Cr2NiSi2O8 in No. 14 by r²SCAN+U -> formation energy per atom -2.49 eV per atom
ScDy3S6 in No. 206 by r²SCAN -> formation energy per atom -2.35 eV per atom
GaHf9Ge4 in No. 140 by r²SCAN -> formation energy per atom -0.65 eV per atom
NaSr5Ca2MnMo7O32 in P-4 by r²SCAN+rVV10 -> formation energy per atom -2.62 eV per atom
IrY in No. 63 by r²SCAN -> formation energy per atom -0.80 eV per atom [experiment: IrY (phase not stated): formation enthalpy = -132 kJ/mol (298 K, high temperature calorimetry)]
In3P3Se4S8 in C2 by HSE06+D3 -> formation energy per atom -0.41 eV per atom
Mo2HfO8 in No. 31 by r²SCAN -> formation energy per atom -2.55 eV per atom
Li7SrCo10Al12 in Amm2 by r²SCAN -> formation energy per atom -0.34 eV per atom